Calculated properties

Si(100)-(2×1) surface made up of H–Si–Si–OH dimers with all OH groups on one side of the row, band of the C-H stretch of CH2 bonded to C and N (the higher in wavenumber of 2 such; one mode per cell) at the reacting site after the step O-H* + Hf(NEtMe)4 → O-Hf(NEtMe)3* + HNEtMe, computational cell 1.2 nm² in area
functional: r2SCAN+rVV10
remark: the product may have lower forms
d_avg of the bonds involved in the stretching mode: 1.098 Å
Cartesian IFC between the bonded atoms in the bond direction: 28.6 eV/Å²